Simulation summary

- zinc-blende GaSb in F-43m, (110) surface, 13.2 Å film: PBE surface energy 0.45 J/m²
- monoclinic Hf₄AuCu(100) in C2/m, 22.9 Å thick film: PBE surface energy 2.63 J/m²
- NaNO2 in Imm2, (010) surface, 8.1 Å film: r2SCAN surface energy 0.45 J/m²
- L10 NiFe(110) in P4/mmm, 14.0 Å thick film: r2SCAN (remark: doubtful: it includes the strain energy of another functional's geometry) surface energy 2.57 J/m²
- hexagonal Ca₃Ag₃P₂As(101̄0) in P6̄2m, 18.1 Å thick film: PET-MAD-S 1.6 (machine-learned potential) surface energy 1.05 J/m²
- Ga3As2Sb in I-4m2, (100) surface, 4.1 Å film: PBEsol surface energy 0.52 J/m²
- pyrite-type ZnSe₂(110), 6.6 Å thick film: PBE+D3(BJ) (remark: doubtful: it includes the strain energy of another functional's geometry) surface energy 0.66 J/m²
- GdPd2P2 in I4/mmm, (100) surface, 8.2 Å film: PBE surface energy 1.13 J/m²